Simulation summary

compound, symmetry, method, Hill shear modulus [GPa], E_VRH [GPa], elastic stiffness constant C11 [GPa], elastic stiffness constant C12 [GPa], elastic stiffness constant C13 [GPa], elastic stiffness constant C33 [GPa]
Li5 P1 Te1, "P4/mmm, no. 123", PET-OMat-S (machine-learned potential), 28.59, 66.80, 83.90, -6.85, 23.84, 52.49